Compound & System & Theory & Remark & Rh 3d5/2 core-level binding energy relative to E$_{F}$ (calibrated against one experimental peak) [eV] & XPS chemical shift of Rh 3d5/2 from the substrate component [eV] \\
\hline
bare (111)-oriented rhodium surface & surface Rh atom (bonded to 9 Rh, and to Si of the adsorbate; 0.1 Å above the adsorbate-free surface's top heavy atom) beside reacted SiHCl3 (split into Cl2Si (on Rh), H (on Rh) and Cl (on Rh)), adsorption density 1.01 nm⁻² & PBEsol ΔSCF on r2SCAN+rVV10 geometries & its lab check passed, but had no case like this; other products may be lower & 306.91 & -0.31 \\